Simulation summary

formula & space group & system & functional & remark & result \\
\hline
the aqueous conversion of [SbF3(H2O)2] (roughly square pyramidal, singlet) to [SbF3(H2O)] (seesaw, singlet) & - & balanced by liquid water & r2SCAN-D4/SMD//B3LYP-D4 with no outer waters & not checked against measurements & standard Gibbs energy difference (products − reactants) at 25 °C -4.6 kJ mol⁻¹ \\
gas-phase electron-impact dissociative ionization MgF + e⁻ → F⁺ + Mg + 2e⁻ & - & - & PBE0-D3(BJ)//ωB97X-D3(BJ) & not checked against measurements & thermochemical threshold at 0 K 21.85 eV \\
surface step Si₂H₆* + Br* ⟶ SiH₃SiH₂* + HBr* on tetragonal MoSi₂(112) terminated by Si & - & - & rev-vdW-DF2 & this method missed its lab check; a lower path, on which other bonds change too, may exist & activation energy relative to the separately adsorbed reactants 1.24 eV \\
formation of the GeBr₃⁺/F⁻ ion pair in electron collisions with free GeFBr₃ molecules & - & - & ωB97M-V//ωB97X-D3(BJ) & not checked against measurements & thermochemical threshold at 0 K 9.72 eV \\
gallium nitride & No. 186 & wurtzite, equibiaxial tensile strain in the (11-20) plane, out-of-plane stress relaxed & RPBE & - & mean in-plane true stress σ∥ (biaxial ε = 12%) 26.3 GPa \\
SiN(C(CH₃)(NCH₃))(CH₃) on a (111)-oriented Cu surface & - & - & rev-vdW-DF2 & - & Bader charge on the adsorbate (net) 0.25 e; adsorbate-induced work function change, one adsorbate per 0.9 nm² -1.86 eV; top harmonic vibrational frequency of the adsorbed species 3078 cm^-1 \\
amorphous SiO₂ with one OH group per six Si atoms (Si₃₆O₇₅H₆ model) & - & reaction Si-OH + HCl → Si-Cl + H2O of one molecule with one Si-OH bond, single site chosen for a low-energy product: bond length 1.62 Å, Si under attack bound to 4 O, departing O bound to 1 H and 1 Si with a bond angle of 124° & rev-vdW-DF2 on r2SCAN+rVV10 geometries & barely checked against measurements; the glass is a bond-switching model; probably about 0.2 eV too low, to judge by coupled cluster on molecules & saddle-point energy (isolated molecule + pristine glass taken as zero) 0.84 eV; transition-state energy above the molecule's lowest state beside the bond 0.99 eV \\
polar Pca2₁ Hf₀.₅Zr₀.₅O₂ containing La on 6.25% of cation sites together with compensating O-site vacancies on 1.56% of O sites & - & Hf₁₅Zr₁₅La₂O₆₃ SQS (one configuration), (001) film, in-plane strain 0% biaxial, single domain, long axis labelled 1, polarization axis labelled 3 with its sense taken from the fluorite parent & PBEsol & not checked against measurements & piezoelectric charge constant d33,f of a clamped film, perpendicular to the film plane -4.26 pm/V \\
Ti & P63/mmc & interstitial H, another low site, H next to 4 Ti, 1.76 Å from the nearest ideal Ti site & r2SCAN+rVV10 on rescaled r2SCAN geometries & not checked against measurements & energy above the r2SCAN ground-state configuration (H coordinated by 6 Ti, ZPE not included) 0.10 eV \\
zinc-blende silicon carbide & - & O–P defect pair (OC–PSi), ground-state configuration in each charge state & HSE06 & the pair may not be bound; not checked against measurements & formation energy change ΔE_form at the VBM for defect charge +3 and a -1.5% hydrostatic change in cell volume -36 meV; formation energy change ΔE_form at the VBM for defect charge +3 and a +1.5% hydrostatic change in cell volume 31 meV; strain-induced change in formation energy of the defect in charge state +3 with the Fermi level at the valence band maximum, most favourable orientation, (001) biaxial strain of -2% 172 meV; strain-induced change in formation energy of the defect in charge state +3 with the Fermi level at the valence band maximum, most favourable orientation, (001) biaxial strain of +2% 481 meV; change in defect formation energy at -1% strain under uniaxial stress along [110] for charge state +3, most favorable orientation, Fermi level at the VBM 148 meV; change in defect formation energy at +1% strain under uniaxial stress along [110] for charge state +3, most favorable orientation, Fermi level at the VBM 87 meV \\
CaAuAl & No. 62 & DFT-r2SCAN optimised structure, b0 < a0 < c0 & HSE06 & - & ballistic-limit conductance per cross-sectional area, current crossing the (111) plane 0.389 ×10¹⁵ S/m² \\
the reaction CHNC* → CNC* + H* on Co(0001) & - & - & harmonic transition-state theory on r2SCAN+rVV10//rev-vdW-DF2 & the same calculation in rev-vdW-DF2 missed its lab check on barriers & decadic logarithm of the forward rate coefficient in s⁻¹ at 200 °C 4.9; decadic logarithm of the forward rate coefficient in s⁻¹ at 300 °C 6.3; decadic logarithm of the forward rate coefficient in s⁻¹ at 400 °C 7.3; log10(k_rev/s⁻¹) at 300 °C, per site at unit coverages 7.3 \\